DFT results

orthorhombic ScOF (space group Pca2_1) was studied in r2SCAN+rVV10, where its magnetic moment per atom equals 0.00 μB/atom.

NC–Si–O–Si–Cl dimers at +1.5% strain was studied in DFT-PBE, where its destabilization energy from strain and crowding equals 0.46 eV per dimer.

Within r2SCAN+rVV10, monoclinic BiZnO2Cl (space group P2_1/m) is found to have a calculated density of 6.41 g/cm3, an energy relative to competing phases of 76 meV atom⁻¹ and a cohesive energy of 3.74 eV atom⁻¹.

orthorhombic Li3MgAlTe2Se2 (space group Pnma) was studied in hybrid DFT (HSE06), where its computed E_g^dir equals 3.13 eV.